DFT results

With HISS, we obtain for V_O + Cl near the interface of a-HfO₂ on a-InGa₃Zn₂O₈ (0.7 Å from interface 1 on the amorphous InGa₃Zn₂O₈ side) (remark: one site in one model; shallow levels aren't counted) a thermodynamically stable charge state for all Fermi levels in the gap of amorphous InGa₃Zn₂O₈ of 1 e. Calculations on oxygen vacancy (V_O) close to the interface between amorphous Al₂O₃ and amorphous InGa₃Zn₂O₈ (at a depth of 4.2 Å in amorphous Al₂O₃ from interface 1, 4-fold coordinated by Al) with HISS (remark: one site in one model; shallow levels aren't counted; a lower structure may be missing) yield a thermodynamically stable charge state for all Fermi levels in the gap of amorphous InGa₃Zn₂O₈ of 2 e.